crystal, space group, functional, remark, result, lab value
Co₂Ni₅In, "I4/mmm, No. 139", r²SCAN, -, shear modulus 83 GPa; Young's modulus 216 GPa, -
Sr7PtSn8O24, P4mm, r²SCANh, -, formation energy -2.28 eV/atom, -
Be₄ThN₄, "I4₁/amd, No. 141", r²SCAN, -, density 6.24 g/cm³; energy above competing phases 47 meV/atom; cohesive energy 5.81 eV/atom, -
LiGdHg₇Zn₇Se₈S₈, "Cm, No. 8", r²SCAN+rVV10, -, formation energy -0.67 eV/atom, -
Cs₂RbLuH₆, "I4/m, No. 87", r²SCAN, -, shear modulus 10 GPa; Young's modulus 26 GPa, -
Ba₄Bi₅As₂, "P2/m, No. 10", r²SCAN+rVV10, -, shear modulus 12 GPa; Young's modulus 34 GPa, -
LaBi₂₆MnSe₁₈S₃, "R3, No. 146", r²SCAN+rVV10, the magnetic order is undecided, net magnetic moment 0.10 μB/atom, -
Cu₆Sn₅, "C2/m, No. 12", GGA-PBEsol, -, density 8.42 g/cm³; energy above competing phases 16 meV/atom; states at Fermi level 0.33 per eV per atom, "Cu6Sn5 (η, P63/mmc): density = 8.28 g/cm³ (298 K)"